HSE predicts that AuGeSb (P2_13, cubic) (remark: doubtful) has a density of states N(E) averaged over approximately EF ± 0.4 eV of 0.286 states/eV per atom.